Calculated properties

binary-encounter-Bethe (BEB) theory on Hartree-Fock orbitals with an ωB97M-V threshold predicts that gaseous ZnMeF (name: fluoro(methyl)zinc) (remark: this method missed its lab check) has a maximum total EI cross section of 6.35 Å².
binary-encounter-Bethe (BEB) theory on G0W0 levels//ωB97X-D3(BJ) gives gaseous Hf(SiMe3)(OMe)3 (name: trimethoxo(trimethylsilyl)hafnium) (remark: not checked against measurements) a maximum total EI cross section of 33.7 Å² and an electron kinetic energy at the ionisation cross-section peak (E_peak) of 72 eV.
binary-encounter-Bethe (BEB) theory on G0W0 levels//ωB97X-D3(BJ) predicts that gaseous CuH (name: copper monohydride) (remark: not checked against measurements) has a maximum total EI cross section of 4.52 Å² and an electron kinetic energy at the ionisation cross-section peak (E_peak) of 120 eV.
binary-encounter-Bethe (BEB) theory on G0W0 levels//ωB97X-D3(BJ) predicts that gaseous SiF3(OSiMe3) (name: trifluoro(trimethylsiloxy)silane) (remark: this method missed its lab check) has a maximum total EI cross section of 18.7 Å².